Cd2SnGeAs4 (I-42m) by HSE06 => calculated E_g 0.00 eV